First-principles data

compound	symmetry	functional	remark	Ta2O5–V2O5 mixing energy (C2/c endmembers as reference) [meV per atom]
TaVO5	No. 2	DFT (PBEsol)	-	22.60
Ta3VO10	P1	vdW-DF	doubtful: it includes the strain energy of another functional's geometry	15.11
TaV3O10	P1	vdW-DF	doubtful: it includes the strain energy of another functional's geometry	3.790